First-principles data

According to r2SCAN, Sr3Te2O9 [No. 194] has a tellurium electric field gradient (Vzz) of 8.11 ×10²¹ V/m² and a tellurium electric field gradient (EFG) asymmetry parameter of 0.00.

At the r2SCAN level, intermetallic CuAuZn3 [No. 11] shows a copper electric field gradient (Vzz) of 2.14 ×10²¹ V/m², a copper electric field gradient (EFG) asymmetry parameter of 0.70, a magnitude of the Cu quadrupole coupling constant of 11.4 MHz and a highest Cu NQR frequency of 6.16 MHz.

At the r2SCAN+U level, Ca2LaFe3O8 (calcium lanthanum iron oxide) [No. 26] shows an electron band mass of 14.00 m_0.

According to r2SCAN, intermetallic Sr3Pd7Pt2 [No. 166] has an optical reflectivity R at 450 nm of 52 %, an optical reflectivity R at 550 nm of 57 %, an optical reflectivity R at 633 nm of 56 % and an optical reflectivity R at 650 nm of 56 %.